Computed values

Within HSE06, a (010) film of CuP4 (about 7 Å thick, with As for the outermost P) is found to have a calculated electronic band gap of 0.00 eV.
Nb2FeGa3 (P63/mmc) was studied in LDA, where its calculated electronic band gap equals 0.00 eV.
Within LDA, Fe3Co2Ga (C2/m) is found to have a calculated electronic band gap of 0.00 eV.
The (10-10) surface of MgCu3Ga2 (P63/mmc) (3.6 Å film) was studied in HSE06, where its calculated electronic band gap equals 0.00 eV.
Within HSE06, HfTa (Pm-3m) is found to have a calculated electronic band gap of 0.00 eV.
Within PBEsol, the (001) surface of PtAu5Cu6 (Immm) (17.7 Å film) is found to have a calculated electronic band gap of 0.00 eV.
Nb3V2N5 (Cm) was studied in rev-vdW-DF2, where its calculated electronic band gap equals 0.00 eV.
Within PBEsol, the (11-20) surface of RbNaTeBr6 (P312) (11.0 Å film) is found to have a calculated electronic band gap of 0.82 eV.
Ru4RhAl5 (P4/m) was studied in HISS, where its calculated electronic band gap equals 0.00 eV.
SrLaCu2As2 (P-3m1) was studied in HSE06, where its calculated electronic band gap equals 0.00 eV.
Within r2SCAN, the (10-11) surface of HfNi6Si6 (P6/mmm) (3.7 Å film) is found to have a calculated electronic band gap of 0.00 eV.
Within DD-RSH-CAM, PbGaF5 (C2/c) is found to have a calculated electronic band gap of 8.08 eV.
A freestanding sheet of YHBrI (P63mc) (1 layer) was studied in rVV10, where its calculated electronic band gap equals 3.30 eV.
The (010) surface of ordered MoP1.5As0.5 (Cm) (6.3 Å film) was studied in HSE06, where its calculated electronic band gap equals 0.00 eV.
Within optPBE-vdW, the (010) surface of Y6Zn5Al (Cmmm) (7.5 Å film) is found to have a calculated electronic band gap of 0.00 eV.
Within DD-r2SCANH, AcLa2O4I (P4/mmm) is found to have a calculated electronic band gap of 4.71 eV.
The (110) surface of Zr2AuB2 (Cmmm) (6.1 Å film) was studied in HSE06, where its calculated electronic band gap equals 0.00 eV.
Within HISS+SOC, the (11-20) surface of Ga3AlPSb3 (P3m1) (10.5 Å film) is found to have a calculated electronic band gap of 1.37 eV.
Li2RaGeTeSe3 (Cm) was studied in PBE0-1/3, where its calculated electronic band gap equals 3.25 eV.
Within WC, Sr4SnPbS6 (C2) is found to have a calculated electronic band gap of 2.17 eV.
BeIn2SiN4 (I-42m) was studied in HSE06, where its calculated electronic band gap equals 2.60 eV.
Within HSE06, WSeO6 (P312) is found to have a calculated electronic band gap of 2.80 eV.
Within HSE12s, the (11-20) surface of LaFe2Si (R3m) (7.8 Å film) is found to have a calculated electronic band gap of 0.00 eV.
The (10-10) surface of Mg3PdAl3Ge2 (P-62m) (17.5 Å film) was studied in r2SCAN+rVV10, where its calculated electronic band gap equals 0.00 eV.